Computed values

With optB88-vdW, we obtain for BaHOBr in P6_3mc a volume of 23.6 Å³/atom.
With r²SCAN, we obtain for 1T-palladium diselenide (under uniaxial strain of -1.2% in the [0001] direction) a cell parameter a of 3.766 Å, a c-axis length of 4.971 Å, a crystal density of 7.189 g/cm^3, a mean NN distance of 2.528 Å, a shortest Se–neighbor distance in the first coordination shell of 2.528 Å and a longest Se–neighbour distance in the first coordination sphere of 2.528 Å. Measurements on unstrained PdSe2 (distorted pyrite-type orthorhombic, Pbca) find a density of 6.77 g/cm³.